* Y2In3BN6 [Cm]: DFT-r2SCAN mass density 5.865 g/cm^3, average distance from each atom to its closest neighbor 2.004 Å, lattice parameter a 12.36 Å, b 3.334 Å, unit cell dimension c 9.044 Å, interaxial angle β in the conventional cell 110.3 deg
* Mo3NbN4 [P-3m1]: DFT-PBEsol mass density 9.104 g/cm^3, average distance from each atom to its closest neighbor 2.166 Å, lattice parameter a 2.847 Å, unit cell dimension c 11.35 Å, avg. NN distance at the Nb site (6 neighbors) 2.202 Å
* lithium metatitanate [Immm]: DFT-PBEsol mass density 3.576 g/cm^3, average distance from each atom to its closest neighbor 1.972 Å, lattice parameter a 2.907 Å, b 3.946 Å, unit cell dimension c 8.884 Å, avg. NN distance at the Li site (6 neighbors) 2.082 Å; vs experimental value: Li2TiO3 (C2/c): density 3.42 g/cm³
* FeCoSe2 [P-4m2]: rev-vdW-DF2 mass density 6.323 g/cm^3, average distance from each atom to its closest neighbor 2.297 Å, lattice parameter a 3.645 Å, unit cell dimension c 5.392 Å, avg. NN distance at the Co site (8 neighbors) 2.437 Å
* B2 CoFe [Pm-3m]: DFT-PBE mass density 8.308 g/cm^3, average distance from each atom to its closest neighbor 2.461 Å, lattice parameter a 2.841 Å, avg. NN distance at the Co site (8 neighbors) 2.461 Å; vs experimental value: density 8.2 g/cm³ (wairauite), a = 2.857 Å (CsCl type)
* hafnium germanate [Cmmm]: DFT-PBE mass density 7.743 g/cm^3, average distance from each atom to its closest neighbor 1.959 Å, lattice parameter a 6.564 Å, b 6.700 Å, unit cell dimension c 3.074 Å, avg. NN distance at the Hf site (6 neighbors) 2.074 Å
* ordered Zn0.5Cd0.5SnO2 [Amm2]: DFT-PBE mass density 6.235 g/cm^3, average distance from each atom to its closest neighbor 2.130 Å, lattice parameter a 3.249 Å, b 9.150 Å, unit cell dimension c 8.586 Å, avg. NN distance at the Zn site (4 neighbors) 2.110 Å
* SnAgSc2 [F-43m]: DFT-PBE mass density 5.997 g/cm^3, average distance from each atom to its closest neighbor 3.053 Å, lattice parameter a 7.051 Å, avg. NN distance at the Sc site (8 neighbors) 3.053 Å
* niobium monoxide [Pm-3m], (001) biaxial strain, ε = -2%: DFT-PBEsol mass density 7.615 g/cm^3, average distance from each atom to its closest neighbor 2.054 Å, minimum distance from Nb to its nearest neighbors 2.054 Å, maximum first-shell bond length around niobium 2.111 Å, out-of-plane strain normal to (001) 0.748 %; vs experimental value: unstrained NbO (fcc, Pm-3m): density 7.26 g/cm³
* Li4PbSe2I2 [P4/mmm]: DFT-PBEsol mass density 4.430 g/cm^3, average distance from each atom to its closest neighbor 2.659 Å, lattice parameter a 4.637 Å, unit cell dimension c 11.28 Å, avg. NN distance at the Pb site (6 neighbors) 3.167 Å
* HfMoTe4 [Pmn21]: PBE+D3(BJ) mass density 8.444 g/cm^3, average distance from each atom to its closest neighbor 2.772 Å, lattice parameter a 3.488 Å, b 6.721 Å, unit cell dimension c 13.17 Å, avg. NN distance at the Hf site (8 neighbors) 2.920 Å
* stannite HgCu2GeS4 [I-42m]: DFT-PBEsol mass density 5.626 g/cm^3, average distance from each atom to its closest neighbor 2.301 Å, lattice parameter a 5.461 Å, unit cell dimension c 10.46 Å, avg. NN distance at the Hg site (4 neighbors) 2.546 Å; vs experimental value: density 5.5339 g/cm³ (tetragonal, low-temperature modification, X-ray density), a = 5.487, c = 10.543 Å (stannite, 300 K)
* sodium hydrosulfide [P4/nmm]: PBE+D3(BJ) mass density 1.737 g/cm^3, average distance from each atom to its closest neighbor 1.838 Å, lattice parameter a 5.287 Å, unit cell dimension c 3.833 Å, d_min(Na–any atom) 2.809 Å; vs experimental value: NaSH (R-3m): density 1.79 g/cm³ (given as specific gravity)
* Ca2ZrTiO6 [Amm2]: DFT-PBEsol mass density 4.050 g/cm^3, average distance from each atom to its closest neighbor 1.983 Å, lattice parameter a 7.830 Å, b 5.619 Å, unit cell dimension c 5.876 Å, avg. NN distance at the Ca site (12 neighbors) 2.849 Å
* AlY2Sc2N5 [C2/m]: DFT-r2SCAN mass density 4.973 g/cm^3, average distance from each atom to its closest neighbor 2.227 Å, lattice parameter a 10.76 Å, b 3.223 Å, unit cell dimension c 7.980 Å, interaxial angle β in the conventional cell 118.3 deg
* AuGaSi [F-43m]: DFT-PBE mass density 8.545 g/cm^3, average distance from each atom to its closest neighbor 2.650 Å, lattice parameter a 6.119 Å, avg. NN distance at the Au site (4 neighbors) 2.650 Å
* manganese metavanadate [C2/m], 12 GPa: DFT-PBE mass density 4.538 g/cm^3, average distance from each atom to its closest neighbor 1.760 Å, minimum distance from V to its nearest neighbors 1.708 Å, maximum first-shell bond length around vanadium 2.095 Å, volumetric change -24.71 %
* MgPb2O3 [P4mm]: rev-vdW-DF2 mass density 7.361 g/cm^3, average distance from each atom to its closest neighbor 2.183 Å, lattice parameter a 4.008 Å, unit cell dimension c 13.67 Å, avg. NN distance at the Pb site (4 neighbors) 2.341 Å
* Re3Ga [Cmcm]: DFT-r2SCAN mass density 17.61 g/cm^3, average distance from each atom to its closest neighbor 2.619 Å, lattice parameter a 2.813 Å, b 11.35 Å, unit cell dimension c 7.429 Å, avg. NN distance at the Ga site (6 neighbors) 2.644 Å
* NaAsNI [R3m]: DFT-r2SCAN mass density 5.123 g/cm^3, average distance from each atom to its closest neighbor 2.532 Å, lattice parameter a 3.551 Å, unit cell dimension c 21.26 Å, avg. NN distance at the I site (6 neighbors) 3.100 Å
* BaFe2HfO6 [P4/mmm]: DFT-PBEsol mass density 8.303 g/cm^3, average distance from each atom to its closest neighbor 2.007 Å, lattice parameter a 3.747 Å, unit cell dimension c 7.455 Å, avg. NN distance at the Fe site (6 neighbors) 1.889 Å
* WPdBa2O6 [Fm-3m]: DFT-PBEsol mass density 7.983 g/cm^3, average distance from each atom to its closest neighbor 2.144 Å, lattice parameter a 8.193 Å, avg. NN distance at the Pd site (6 neighbors) 2.171 Å
* tantalum disilicide [I4/mmm]: DFT-PBE mass density 8.891 g/cm^3, average distance from each atom to its closest neighbor 2.688 Å, lattice parameter a 3.284 Å, unit cell dimension c 8.214 Å, avg. NN distance at the Ta site (10 neighbors) 2.707 Å; vs experimental value: TaSi2 (C40, P6222): density 9140 kg/m³
* Pt2Co3Mo5 [P4/mmm]: DFT-PBE mass density 12.49 g/cm^3, average distance from each atom to its closest neighbor 2.629 Å, lattice parameter a 2.684 Å, unit cell dimension c 19.32 Å, d_avg (Mo site to first-shell neighbours) 2.739 Å
* ordered Ta0.4Nb0.6As [C2/m], 12 GPa: DFT-r2SCAN (remark: doubtful: the cells may differ in a second way, such as a distortion that only some of them made, so their differences needn't come from the stated change) mass density 10.17 g/cm^3, average distance from each atom to its closest neighbor 2.583 Å, minimum distance from Ta to its nearest neighbors 2.550 Å, maximum first-shell bond length around tantalum 3.202 Å, volumetric change -11.93 %
* TiGe2O6 [C222]: DFT-PBE mass density 2.946 g/cm^3, average distance from each atom to its closest neighbor 1.761 Å, lattice parameter a 5.454 Å, b 9.810 Å, unit cell dimension c 6.091 Å, avg. NN distance at the Ti site (4 neighbors) 1.811 Å
* CsCl-type MgLa, (110) biaxial strain, ε = -1%: DFT-PBE mass density 4.415 g/cm^3, average distance from each atom to its closest neighbor 3.400 Å, minimum distance from Mg to its nearest neighbors 3.400 Å, maximum first-shell bond length around magnesium 3.433 Å, out-of-plane strain normal to (110) 0.451 %
* ZrHf2SiO8 [Amm2]: DFT-PBEsol mass density 7.832 g/cm^3, average distance from each atom to its closest neighbor 1.906 Å, lattice parameter a 3.640 Å, b 6.571 Å, unit cell dimension c 10.71 Å, avg. NN distance at the Si site (4 neighbors) 1.820 Å
* Ca3PAs [Pmm2]: DFT-PBEsol mass density 2.384 g/cm^3, average distance from each atom to its closest neighbor 2.875 Å, lattice parameter a 4.664 Å, b 4.909 Å, unit cell dimension c 6.880 Å, avg. NN distance at the As site (6 neighbors) 2.976 Å
* AlY2ScO6 [R3]: DFT-PBE mass density 4.648 g/cm^3, average distance from each atom to its closest neighbor 2.032 Å, lattice parameter a 5.427 Å, unit cell dimension c 14.53 Å, avg. NN distance at the Y site (6 neighbors) 2.296 Å
* Sr2TiMnS6 [Fm-3m]: DFT (LDA) mass density 4.040 g/cm^3, average distance from each atom to its closest neighbor 2.455 Å, lattice parameter a 9.179 Å, avg. NN distance at the S site (2 neighbors) 2.295 Å
* GaAuS2 [P3m1]: PBE+D3(BJ) mass density 6.454 g/cm^3, average distance from each atom to its closest neighbor 2.265 Å, lattice parameter a 3.832 Å, unit cell dimension c 6.694 Å, avg. NN distance at the Ga site (4 neighbors) 2.363 Å